Computed values

SrRh2 in Fd-3m by PET-MAD-S 1.6 (machine-learned potential) (remark: without LO-TO splitting) → highest zone-center phonon frequency 210 cm⁻¹
tetragonal O$_3$PbZr in P4mm, -1.5% biaxial strain in the (001) plane by PBE → lowest optical phonon at the zone centre (negative if imaginary) -33.27 cm⁻¹, mean electronic relative permittivity 5.945 [experiment: unstrained O3PbZr (Pbam): electronic permittivity 4.8]